At the RPBE level, an N dangling bond (backed by three Ga) near the interface of HfO2 on GaN(0001) (1.2 Å into the GaN from interface 2, the N face, (000-1), of GaN against HfO2, total charge 0, reaction: N• + H2 → N-H + H) (remark: one path at one site in one model; the released atom ends up bonded, not free; not checked against measurements) shows an energy of the initial state relative to the neutral dangling bond alone and H2 in the gas of 1.36 eV and an energy of the transition state relative to the neutral dangling bond alone and H2 in the gas of 1.58 eV.